Simulation summary

Compound  Space group  Functional  V/N [Å³ per atom]
Ga2SbAs  Pmc2_1, No. 26  r²SCAN  25.7